## HfPtSi in F-43m, uniaxially strained by +3% along [001], zero transverse strain
rev-vdW-DF2 results
calculated band gap: 1.2 eV

## tetragonal BiOBr in P4/nmm
HSE03 results
calculated band gap: 2.8 eV
lab value: optical gap 2.72 eV (powder, Kubelka-Munk plot, indirect (exponent 1/2), UV-vis diffuse reflectance)

## tin carbide in P63mc, -1.6% uniaxial deformation along [1-100]
HSE06@PBE results
calculated band gap: 1.7 eV

## Ba2SrSi6N2O12 in P3
GGA-PBE results
calculated band gap: 4.8 eV